DFT results

A (110)-oriented surface of TaCuZn₂ [#99] (thickness t = 7.9 Å) was studied in HSE06 (remark: doubtful: it includes the strain energy of another functional's geometry), where its surface energy equals 1.8 J/m².
Within PET-MAD-S 1.6 (machine-learned potential), a (11-20)-oriented surface of Ti₂GaC [#166] (thickness t = 4.6 Å) is found to have a surface energy of 2.6 J/m².
The (001) surface of LaPtGe2 [Cmcm] (11.0 Å film) was studied in HISS (remark: doubtful: it includes the strain energy of another functional's geometry), where its surface energy equals 1.1 J/m².
A (11-20)-oriented surface of Ge₉C [#160] (thickness t = 5.8 Å) was studied in PET-OMAD-S (machine-learned potential), where its surface energy equals 0.7 J/m².
A (010)-oriented surface of InGa₂AsSb₂ [#44] (thickness t = 12.9 Å) was studied in HSE06, where its surface energy equals 0.5 J/m².
Within HSE06, a (110)-oriented surface of V₈Au [#139] (thickness t = 18.8 Å) (remark: doubtful: it includes the strain energy of another functional's geometry) is found to have a surface energy of 3.3 J/m².
A (100)-oriented surface of LiCaAs [#129] (thickness t = 10.5 Å) was studied in PBEsol, where its surface energy equals 1.0 J/m².
A (110)-oriented surface of MnNi₂Al₃ [#123] (thickness t = 5.9 Å) was studied in PBEsol, where its surface energy equals 2.0 J/m².
Within HSE06, a (010)-oriented surface of Ge₂Sb₂SeTe₄ [#8] (thickness t = 11.8 Å) (remark: doubtful: it includes the strain energy of another functional's geometry) is found to have a surface energy of 0.0 J/m².
Within r2SCAN, the (11-20) surface of CsHgBiF6 [P312] (12.5 Å film) is found to have a surface energy of 0.1 J/m².
Within r2SCAN+SOC, a (100)-oriented surface of PdTe₅ [#10] (thickness t = 10.2 Å) (remark: doubtful: it includes the strain energy of another functional's geometry) is found to have a surface energy of 0.3 J/m².
A (101)-oriented surface of lithium oxide [#136] (thickness t = 10.0 Å) was studied in r2SCAN+D4, where its surface energy equals 1.0 J/m².
A (100)-oriented surface of HfAu₅ [#12] (thickness t = 8.8 Å) was studied in MACE-MPA-0 (machine-learned potential), where its surface energy equals 0.9 J/m².
Within HSE06, a (110)-oriented surface of YHf₄Ru₅ [#123] (thickness t = 6.9 Å) (remark: doubtful: it includes the strain energy of another functional's geometry) is found to have a surface energy of 2.6 J/m².
A (110)-oriented surface of MgSn₂ [#12] (thickness t = 9.2 Å) was studied in PBEsol, where its surface energy equals 0.6 J/m².
Within PET-OMat-S (machine-learned potential), a (010)-oriented surface of Sr₃Ga₄ [#71] (thickness t = 11.8 Å) is found to have a surface energy of 0.6 J/m².
Within PET-OMAD-S (machine-learned potential), a (10-11)-oriented surface of RhPt₄ [#166] (thickness t = 7.1 Å) is found to have a surface energy of 2.0 J/m².
A (010)-oriented surface of Ca₆SeTe₅ [#12] (thickness t = 6.6 Å) was studied in MACE-MPA-0 (machine-learned potential), where its surface energy equals 0.6 J/m².
A (11-20)-oriented surface of CsSnSb [#186] (thickness t = 4.5 Å) was studied in r2SCAN, where its surface energy equals 0.3 J/m².
Within r2SCAN, the (100) surface of LaPdGeP [P4/nmm] (10.4 Å film) is found to have a surface energy of 1.2 J/m².
Within r2SCAN+SOC, a (110)-oriented surface of InAu₂Sb [#123] (thickness t = 11.2 Å) (remark: doubtful: it includes the strain energy of another functional's geometry) is found to have a surface energy of 0.5 J/m².
Within r2SCAN, a (11-20)-oriented surface of lithium hexafluoroplumbate [#162] (thickness t = 7.6 Å) (remark: doubtful: it includes the strain energy of another functional's geometry) is found to have a surface energy of 0.9 J/m².
A (10-10)-oriented surface of Rh₂NiZn₃ [#164] (thickness t = 3.6 Å) was studied in BEEF-vdW (remark: doubtful: it includes the strain energy of another functional's geometry), where its surface energy equals 1.7 J/m².
A (11-20)-oriented surface of CdZn₃Se₂Te₂ [#156] (thickness t = 8.4 Å) was studied in r2SCAN, where its surface energy equals 0.2 J/m².
A (311)-oriented surface of Cu3Au-type VIr₃ (thickness t = 3.4 Å) was studied in MACE-MPA-0 (machine-learned potential), where its surface energy equals 2.9 J/m².
A (100)-oriented surface of ZrMoN [#129] (thickness t = 4.8 Å) was studied in r2SCAN+SOC, where its surface energy equals 3.1 J/m².
A (11-20)-oriented surface of BaPdInGa [#160] (thickness t = 4.5 Å) was studied in rMS-RPBEl (remark: doubtful: it includes the strain energy of another functional's geometry), where its surface energy equals 0.6 J/m².
Within CHGNet 0.3.0 (machine-learned potential), the (110) surface of TiFe2In [P4/mmm] (4.2 Å film) is found to have a surface energy of 0.9 J/m².
A (11-20)-oriented surface of K₂Na₂HgAs₂ [#166] (thickness t = 13.3 Å) was studied in r2SCAN, where its surface energy equals 0.3 J/m².
Within r2SCAN, the (100) surface of Ta3Mo [P21/m] (10.6 Å film) is found to have a surface energy of 3.0 J/m².
A (100)-oriented surface of MgHgS₂ [#33] (thickness t = 7.1 Å) was studied in SevenNet-0 (machine-learned potential), where its surface energy equals 0.3 J/m².
Within r2SCAN+SOC, a (100)-oriented surface of MgGa₂GeN₄ [#121] (thickness t = 4.6 Å) (remark: doubtful: it includes the strain energy of another functional's geometry) is found to have a surface energy of 3.2 J/m².